Calculated properties

1. Sn3GeSe4 (No. 8): rev-vdW-DF2 mean atomic volume 27.1 Å³/atom